First-principles data

- PbCd2SSe2 (P3m1): r²SCAN wavenumber of the lowest-lying optical phonon at the Brillouin zone centre (negative if imaginary) 49.28 cm-1
- MgZn2O3 (I4/mmm), at 4.5 GPa: GGA-PBEsol wavenumber of the lowest-lying optical phonon at the Brillouin zone centre (negative if imaginary) 126.4 cm-1, κl,avg (300 K) 16.32 W/m-K, phonon thermal conductivity perpendicular to the c-axis at 300 K 17.75 W/m-K, lattice thermal conductivity (κxx + κyy + κzz)/3 at 300 K with one isotope per element 16.61 W/m-K
- CaCd2ZnS4 (R3m), on the lattice of CaCd2ZnSe4: GGA-PBEsol wavenumber of the lowest-lying optical phonon at the Brillouin zone centre (negative if imaginary) 35.60 cm-1
- Au4CuIn (P3m1): SevenNet-0 (machine-learned potential) wavenumber of the lowest-lying optical phonon at the Brillouin zone centre (negative if imaginary) 21.02 cm-1
- WC-type MoC: HSE wavenumber of the lowest-lying optical phonon at the Brillouin zone centre (negative if imaginary) 535.6 cm-1
- Ga5NP4 (I-4): PET-OMAD-S (machine-learned potential) wavenumber of the lowest-lying optical phonon at the Brillouin zone centre (negative if imaginary) 110.4 cm-1, κl,avg (300 K) 65.24 W/m-K, phonon thermal conductivity perpendicular to the c-axis at 300 K 65.22 W/m-K, c-axis κ_lat at 300 K 65.27 W/m-K, lattice thermal conductivity (κxx + κyy + κzz)/3 at 300 K with one isotope per element 69.52 W/m-K
- SrLa2InN (P4/mmm): PET-OMat-S (machine-learned potential) wavenumber of the lowest-lying optical phonon at the Brillouin zone centre (negative if imaginary) 42.38 cm-1
- Sr3PBr3 (Pm-3m): LDA wavenumber of the lowest-lying optical phonon at the Brillouin zone centre (negative if imaginary) -30.09 cm-1
- VGa (Cmcm), -0.75% biaxial strain in the (001) plane: r²SCAN wavenumber of the lowest-lying optical phonon at the Brillouin zone centre (negative if imaginary) 26.11 cm-1
- Ti5VNiPd (Pmm2), +3% biaxial strain in the (100) plane: PET-OMat-S (machine-learned potential) wavenumber of the lowest-lying optical phonon at the Brillouin zone centre (negative if imaginary) 122.7 cm-1
- ordered Zr0.75Ti0.25O2 (P-43m): GGA-PBEsol wavenumber of the lowest-lying optical phonon at the Brillouin zone centre (negative if imaginary) 141.6 cm-1, mean clamped-ion dielectric constant 5.851, long-wavelength index of refraction (isotropic average) 2.419, optical anisotropy Δn (ne − no) 0.000
- MgCd2S3 (P3m1), -3% biaxial strain in the (0001) plane: GGA-PBEsol wavenumber of the lowest-lying optical phonon at the Brillouin zone centre (negative if imaginary) 25.42 cm-1, mean clamped-ion dielectric constant 5.472, long-wavelength index of refraction (isotropic average) 2.339